First-principles data

initially bare Mo(110), then modified (added Cl: 3.6 per nm²), recoil ejection of Cl from the surface, kick along the outward normal to the Cl atom, which has 3 Cl-Mo bonds to the surface and is outermost, 0.84 nm² cell at 0 K
functional: PBEsol on r2SCAN geometries
remark: the same calculation in r2SCAN missed its lab check on differences between elements' cohesive energies
E$_{removal}$ (neutral Cl to infinite separation, unrelaxed): 4.80 eV

fluorinated monoclinic ZrO2(001), with 7.5 bridging F per nm², recoil ejection of F from the surface, kick along the outward normal to the F atom, which has 2 F-Zr bonds to the surface and is outermost, 1.07 nm² cell at 0 K
functional: RPBE on r2SCAN geometries
remark: not checked against measurements
E$_{removal}$ (neutral F to infinite separation, unrelaxed): 6.52 eV

initially bare Si(100), with buckled dimers (p(2×2)), then modified (added HF: 6.8 per nm²), recoil ejection of SiF3 from the surface, kick along the outward normal to the group SiF3 as a whole, which has 1 Si-Si bond to the surface and whose Si lies 1.17 Å below the highest atom, 1.18 nm² cell at 0 K
functional: r2SCAN+rVV10 on r2SCAN geometries
remark: the same calculation in r2SCAN missed its lab check on differences between elements' cohesive energies
neutral SiF$_{3}$ removal energy at frozen geometry: 3.26 eV

clean (100) surface of Si$_{0.5}$Ge$_{0.5}$ with a p(2×2) arrangement of buckled dimers, recoil ejection of Si from the surface, kick 50° from the outward normal at a random open azimuth to the Si atom, which has 3 Si-Ge bonds to the surface and lies 0.88 Å below the highest atom, 1.22 nm² cell at 0 K
functional: HSE06 on r2SCAN geometries
remark: not checked against measurements
E$_{removal}$ (neutral Si to infinite separation, unrelaxed): 6.00 eV

α-cristobalite SiO2(101) with 4.9 single silanols per nm², then modified (added HCl: 0.6 per nm²), recoil ejection of Cl from the surface, Cl knocked outward at 0° to the surface normal, starting 1.59 Å below the highest atom, 1 Cl-Si bond to the substrate, 1.63 nm² supercell at 0 K
functional: DFT (r2SCAN)
remark: not checked against measurements
E$_{removal}$ (neutral Cl to infinite separation, unrelaxed): 5.06 eV

pristine ruthenium (0001) surface, recoil ejection of Ru from the surface, kick along the outward normal to the Ru atom, which has 9 Ru-Ru bonds to the surface and is outermost, 0.76 nm² cell at 0 K
functional: r2SCAN+rVV10 on r2SCAN geometries
remark: the same calculation in r2SCAN missed its lab check on differences between elements' cohesive energies
E$_{removal}$ (neutral Ru to infinite separation, unrelaxed): 8.48 eV

β-Si3N4(0001) with 6.0 F and 6.0 NH per nm², recoil ejection of NH from the surface, kick 50° from the outward normal at a random open azimuth to the group NH as a whole, which has 2 N-Si bonds to the surface and whose N lies 1.32 Å below the highest atom, 1.50 nm² cell at 0 K
functional: RPBE on r2SCAN geometries
remark: not checked against measurements
neutral NH removal energy at frozen geometry: 6.87 eV

hydroxylated monoclinic HfO2(-111), with 2.3 terminal OH and 2.3 bridging OH per nm², recoil ejection of OH from the surface, 1.31 nm² cell, 0 K, initial velocity along the outward normal given to the whole OH unit, which is anchored by 1 O-Hf bond and whose O sits 0.57 Å below the top atom
functional: PBEsol on r2SCAN geometries
remark: not checked against measurements
neutral OH removal energy at frozen geometry: 6.25 eV